Simulation summary

formula, symmetry, functional, calculated smallest valence-to-conduction band gap at the same k-point [eV]
ordered Ba0.5Ca0.5Te, P4/mmm, vdW-DF-C09, 1.766